Calculated properties

At the r²SCAN level, NaOH (Cmc2₁) shows a crystal density of 2.26 g/cm^3, an energy above the lowest-energy combination of other phases of -136 meV per atom and an E_coh of 3.52 eV per atom. In experiments on NaOH (Cmcm), the density is 2.03 g/cm³ and the cohesive energy is 3.4539 eV per atom (298 K).
According to r²SCAN, Rb₄CdO₃ (C2/c) has a crystal density of 4.25 g/cm^3, an energy above the lowest-energy combination of other phases of 9 meV per atom and an E_coh of 2.77 eV per atom.
According to r²SCAN, GeVSe (P4/nmm) (treated as non-magnetic) has a crystal density of 7.00 g/cm^3, an E_coh of 3.98 eV per atom and an electronic density of states at the Fermi level N(E_F) of 0.926 per eV per atom.
At the GGA-PBE level, CeRe2 (Fd-3m) shows a crystal density of 14.81 g/cm^3, an energy above the lowest-energy combination of other phases of 44 meV per atom, an E_coh of 6.71 eV per atom and an electronic density of states at the Fermi level N(E_F) of 2.25 per eV per atom.
At the r2SCAN+rVV10 level, ThPt₅ (P6/mmm) shows a crystal density of 18.33 g/cm^3, an E_coh of 7.02 eV per atom and an electronic density of states at the Fermi level N(E_F) of 0.76 per eV per atom.
According to r2SCAN+D4, Ag2ZnBr4 (Fddd) has a crystal density of 5.05 g/cm^3 and an energy above the lowest-energy combination of other phases of 39 meV per atom.
At the r2SCAN+rVV10 level, Mg₄TeS₃ (P6̄m2) shows a crystal density of 3.40 g/cm^3, an energy above the lowest-energy combination of other phases of 112 meV per atom and an E_coh of 3.79 eV per atom.
At the r2SCAN+rVV10 level, TlAgI₂ (I4/mcm) shows a crystal density of 7.14 g/cm^3, an energy above the lowest-energy combination of other phases of -2 meV per atom and an E_coh of 2.62 eV per atom.
According to r²SCAN, Li2TiF6 (P-31m) has a crystal density of 3.23 g/cm^3, an energy above the lowest-energy combination of other phases of -51 meV per atom and an E_coh of 4.96 eV per atom.
According to GGA-PBE, BaMgAs (P4/nmm) has a crystal density of 3.96 g/cm^3, an E_coh of 2.89 eV per atom and an electronic density of states at the Fermi level N(E_F) of 0.62 per eV per atom.
At the r²SCAN level, MgTi₂Rh (P4/nmm) shows a crystal density of 5.37 g/cm^3, an energy above the lowest-energy combination of other phases of 105 meV per atom, an E_coh of 4.53 eV per atom and an electronic density of states at the Fermi level N(E_F) of 0.42 per eV per atom.
According to GGA-PBE, La₂MgIr (Fm3̄m) has a crystal density of 7.92 g/cm^3, an energy above the lowest-energy combination of other phases of 208 meV per atom, an E_coh of 4.62 eV per atom and an electronic density of states at the Fermi level N(E_F) of 0.64 per eV per atom.